Calculated properties

Calculations on HNMe2 adsorbed on TiN(111), with a full layer of F in the places of the next N (coverage 1.08 per nm², intact) with r2SCAN+rVV10 (remark: an idealized termination) yield a nearest nonbonded approach of adsorbate N to surface Ti of 3.29 Å.